First-principles data

Task: estimate the r²SCAN+D3(BJ) result for C6H11NO2 (space group P-1) (+1.5% uniaxial strain along [010]).
Answer: longest distance from O to its first shell of neighbours 1.267 Å

Task: estimate the PBEsol result for HfZr2TiO8 (hafnium zirconium titanium oxide) (space group C222) (-1.5% biaxial strain in the (010) plane).
Answer: longest distance from O to its first shell of neighbours 2.185 Å and strain normal to the (010) plane 2.122 %

Q: What does r²SCAN give for monoclinic SrAl2O4 (-1% biaxial strain in the (010) plane)?
A: The longest distance from O to its first shell of neighbours is 1.769 Å and the strain normal to the (010) plane is 0.796 %.

Q: What does rVV10 give for C22H12N2O2S (space group P-1) (at 4 GPa)?
A: The longest distance from O to its first shell of neighbours is 1.456 Å and the change in volume is -14.55 %.

Task: estimate the HSE06 result for SrSnO3 (strontium tin oxide) (space group Imma) (at 7.5 GPa).
Answer: longest distance from O to its first shell of neighbours 2.028 Å and change in volume -4.092 %

Task: estimate the r²SCAN result for Ca7In3O2 (calcium indium oxide) (space group Cmmm) (at 1 GPa).
Answer: longest distance from O to its first shell of neighbours 2.454 Å and change in volume -1.886 %

Q: What does r²SCAN+D3(BJ) give for C15H10O2 (space group P-1) (at 1 GPa)?
A: The longest distance from O to its first shell of neighbours is 1.234 Å and the change in volume is -6.022 %.

Q: What does PBEsol give for Hf2TiSiO8 (space group Cmm2) (-2% biaxial strain in the (001) plane)?
A: The longest distance from O to its first shell of neighbours is 2.072 Å and the strain normal to the (001) plane is 1.281 %.

Task: estimate the r²SCAN result for Tl2BiO5 (space group C2/c) (-0.75% uniaxial strain along [100]).
Answer: longest distance from O to its first shell of neighbours 2.568 Å and mean transverse strain 0.329 %

Task: estimate the HSE06+D3 result for C16H11BrO (space group P2_1/c) (at 1 GPa).
Answer: longest distance from O to its first shell of neighbours 1.213 Å and change in volume -7.335 %

Task: estimate the r²SCAN result for WTeO6 (space group Cmmm) (-0.8% biaxial strain in the (100) plane).
Answer: longest distance from O to its first shell of neighbours 1.926 Å and strain normal to the (100) plane 0.267 %

Q: What does r²SCAN give for MgZnSn2P4O16 (space group C2/m) (+3% biaxial strain in the (001) plane)?
A: The longest distance from O to its first shell of neighbours is 1.574 Å and the strain normal to the (001) plane is -1.044 %.

Q: What does r²SCAN give for Mg4TiSnO8 (space group P-1)?
A: The longest distance from O to its first shell of neighbours is 2.250 Å.

Task: estimate the r²SCAN+D3(BJ) result for C22H14N2O2S (space group C2/c) (-0.8% biaxial strain in the (100) plane).
Answer: longest distance from O to its first shell of neighbours 1.434 Å and strain normal to the (100) plane 0.552 %

Q: What does HSE06 give for SrZrO3 (strontium zirconium oxide) (space group Pnma) (+1.2% uniaxial strain along [100])?
A: The longest distance from O to its first shell of neighbours is 2.107 Å and the mean transverse strain is -0.314 %.

Task: estimate the HSE06 result for Pd3ZnO6 (palladium zinc oxide) (space group Cmmm) (-1.5% uniaxial strain along [010]).
Answer: longest distance from O to its first shell of neighbours 2.154 Å and mean transverse strain 0.476 %

Task: estimate the r²SCAN+D3(BJ) result for C7H10O5 (space group P2_1) (at 6 GPa).
Answer: longest distance from O to its first shell of neighbours 1.471 Å and change in volume -19.07 %

Q: What does r²SCAN+rVV10 give for MoO3 (space group Cmcm) (+1.6% biaxial strain in the (100) plane)?
A: The longest distance from O to its first shell of neighbours is 1.956 Å and the strain normal to the (100) plane is -0.241 %.

Task: estimate the r²SCAN result for Ba2Ru3O8 (barium ruthenium oxide) (space group C2/m) (-2.4% biaxial strain in the (001) plane).
Answer: longest distance from O to its first shell of neighbours 2.102 Å and strain normal to the (001) plane 2.767 %

Task: estimate the r²SCAN+D3(BJ) result for PtNO2F6 (space group Cmmm) (at 6 GPa).
Answer: longest distance from O to its first shell of neighbours 1.129 Å and change in volume -12.34 %

Task: estimate the r²SCAN result for SrTi3O7 (strontium titanium oxide) (space group P2_1/m) (-1% uniaxial strain along [100]).
Answer: longest distance from O to its first shell of neighbours 2.302 Å and mean transverse strain 0.283 %

Q: What does HSE06+D3 give for C4H5IN2O (space group P-1) (-1.5% biaxial strain in the (010) plane)?
A: The longest distance from O to its first shell of neighbours is 1.398 Å and the strain normal to the (010) plane is 1.066 %.

Q: What does r²SCAN give for CaCu2O3 (calcium copper oxide) (space group Pmmn) (+1% biaxial strain in the (001) plane)?
A: The longest distance from O to its first shell of neighbours is 2.060 Å and the strain normal to the (001) plane is -1.137 %.

Task: estimate the r²SCAN result for Ge2SnSiO8 (space group Pmmm) (+2% uniaxial strain along [001]).
Answer: longest distance from O to its first shell of neighbours 2.055 Å and mean transverse strain -0.168 %